Calculated properties

| compound | space group | system | functional | remark | result |
|---|---|---|---|---|---|
| Cu3Sn | P63/mmc | Cd substituting for Cu, 1 in 18 | GGA-PBEsol | - | average DOS within approximately ±0.4 eV of the Fermi level 0.249 states/eV per atom |
| barium titanium oxide (Ba₃Ti₄O₉) | R3̄m | neutral barium vacancy defect (9-fold site), 32-atom supercell | r2SCAN+rVV10 | - | average DOS within approximately ±0.4 eV of the Fermi level 0.277 states/eV per atom; spin polarisation in the vicinity of the Fermi level 73.89 %; total magnetic moment per cell 5.966 Bohr magnetons; maximum local spin moment 0.674 Bohr magnetons |
| intermetallic MgY₃Ag₄ | P4/mmm | neutral yttrium vacancy defect (site 1 of 3), 32-atom supercell | r²SCAN | - | average DOS within approximately ±0.4 eV of the Fermi level 0.684 states/eV per atom |
| Y4Au3Zn | P4/mmm | - | r²SCAN | - | average DOS within approximately ±0.4 eV of the Fermi level 0.593 states/eV per atom |
| Sc3FeC3 | Cmcm | neutral Fe vacancy, 28-atom cell | GGA-PBEsol | - | average DOS within approximately ±0.4 eV of the Fermi level 0.551 states/eV per atom |
| intermetallic La₂YPt₄Ga₃ | C222 | neutral yttrium-on-lanthanum antisite, 30-atom supercell | HLE17 | doubtful: the average over energy may be far from the value at the Fermi level itself, and can even change the other way | average DOS within approximately ±0.4 eV of the Fermi level 1.147 states/eV per atom |
| BaCaLa2Rh | P4/mmm | neutral O interstitial, 30-atom cell | HSE | - | average DOS within approximately ±0.4 eV of the Fermi level 0.744 states/eV per atom |
| Sc3NiAu2 | P4/mmm | Cu substituting for Au, 1 in 8 | r²SCAN | - | average DOS within approximately ±0.4 eV of the Fermi level 0.687 states/eV per atom |
| intermetallic Sr₂Pd₃InSn₄ | P4̄m2 | neutral native tin interstitial, 30-atom supercell | r2SCAN+SOC | - | average DOS within approximately ±0.4 eV of the Fermi level 0.344 states/eV per atom |
| intermetallic Ag₂CuZn₃ | Cmmm | - | r²SCAN | - | average DOS within approximately ±0.4 eV of the Fermi level 0.231 states/eV per atom |
| GaAl₃N₃P | Cm | magnesium-on-aluminum substitution (site 4 of 6), 1 of 18 replaced | PBEsol+D3(BJ) | - | average DOS within approximately ±0.4 eV of the Fermi level 0.063 states/eV per atom |
| SnZnGe₂O₆ | R3 | neutral interstitial fluorine, 40-atom supercell | LAK | - | average DOS within approximately ±0.4 eV of the Fermi level 0.041 states/eV per atom |
| Cr3CAs | Cmcm | neutral C vacancy, 30-atom cell | r²SCAN | not the ground state; doubtful: the cells may be in different spin or electronic states, so their differences needn't come from the stated change | average DOS within approximately ±0.4 eV of the Fermi level 0.777 states/eV per atom; spin polarisation in the vicinity of the Fermi level 25.36 %; total magnetic moment per cell 16.63 Bohr magnetons; maximum local spin moment 2.579 Bohr magnetons |
| intermetallic Fe₆AlSn | P4/mmm | neutral interstitial boron, 32-atom supercell | r²SCAN | - | average DOS within approximately ±0.4 eV of the Fermi level 0.679 states/eV per atom; spin polarisation in the vicinity of the Fermi level -46.92 %; total magnetic moment per cell 54.37 Bohr magnetons; maximum local spin moment 2.698 Bohr magnetons |
| Zr3Ti3GaSb2 | P-62m | Hf substituting for Ti, 16.7% Hf | DFT-LDA | - | average DOS within approximately ±0.4 eV of the Fermi level 0.624 states/eV per atom |
| Nb5Se4 | I4/m | W substituting for Nb (12-fold site), 1 in 15 | MS1 | doubtful: the average over energy may be far from the value at the Fermi level itself, and can even change the other way | average DOS within approximately ±0.4 eV of the Fermi level 0.532 states/eV per atom |